Computed values

formula	space group	functional	calculated band gap [eV]
Au3Sr2Si	R-3m, no. 166	r2SCAN+rVV10	0.00